DFT results

Hg5Mg2Se7 (R-3m) was studied in GGA-PBEsol, where its mean atomic volume equals 22.3 Å^3/atom.

BaTeBr6 (C2/m, no. 12) was studied in r²SCAN, where its mean atomic volume equals 37.1 Å^3/atom.

Within r²SCAN, Al3In3P2N3Sb (Pmm2) is found to have a mean atomic volume of 18.3 Å^3/atom.

BaHgAsF (P4/nmm) (at 1.5 GPa) was studied in PET-MAD-S 1.6 (machine-learned potential), where its mean atomic volume equals 22.8 Å^3/atom.